Formula  Case  Method  Remark  Result
diamond cubic Si  complex formed by germanium on a lattice site and nitrogen on a lattice site, charge -1, C3v symmetry, local vibrational mode: the only one, 2-fold degenerate  HSE06 at r2SCAN's lattice  -  harmonic mode frequency ω (64-site supercell, Brillouin zone sampled at one point) 704 cm^-1
amorphous SiO2 with 4.1 OH/nm²  band of the Si-H stretch of SiH bonded to Cl and two O (one mode per cell) at the reacting site after the step O-SiHCl2* + H2O → O-SiHCl(OH)* + HCl (earlier: SiHCl3 binds at O-H and loses Cl as HCl), cell covering 1.5 square nanometres  r2SCAN+rVV10  such values missed their lab check in r2SCAN+rVV10; one small patch, and a learned potential made the glass; the product may have lower forms  band position (harmonic approximation) 2315 cm^-1; anharmonic wavenumber estimated from a Morse potential 2240 cm^-1; ν̃_harm with H replaced by ²H 1667 cm^-1